Simulation summary

Si (silicon) (C2/m, monoclinic), (110) facet, H-terminated 10.8 Å slab | r²SCAN+rVV10 | EA: 3.37 eV
(11-20)-oriented MgAs<sub>2</sub>O<sub>6</sub> surface (P-31m, trigonal), film 7.2 angstroms in thickness | SCAN+rVV10 | EA: 5.46 eV
Sr2ZnSb2 (Cmc21), (100) surface, 9.2 Å film | DFT-PBEsol | EA: 3.09 eV
AlIn<sub>2</sub>Se<sub>3</sub> (P1, triclinic), freestanding sheet, 1L | vdW-DF-C09 | EA: 3.88 eV
CaCdI4 (C2/m), sheet, 1 layer | rVV10 | EA: 4.37 eV
TlF (Pmmn), (010) surface, 17.8 Å film | DFT-PBEsol | EA: 3.01 eV
InTe (indium monotelluride), freestanding sheet | HISS | EA: 3.66 eV
BSe (boron monoselenide) (R-3m, rhombohedral), freestanding sheet, 4 monolayers | r²SCAN+rVV10 | EA: 2.93 eV